crystal	symmetry	case	method	remark	calculated band-gap energy [eV]	measured
HfSTe	-	sheet	rSCAN	doubtful: so small a gap may close between the k-points	0.07	-
In3AsSb2(11-20)	No. 164	6.2 Å slab	DFT-r2SCAN	-	0.00	-
Ga2AlNP2(010)	No. 8	7.3 Å slab	DFT-PBE	-	1.73	-
Sb2S3	Pnma	sheet, 2 layers	HSE06@PBE	doubtful: the step to a band edge, which was taken from another method's bands, may not hold here	1.80	bulk Sb2S3 (stibnite, Pnma): band gap = 1.72 eV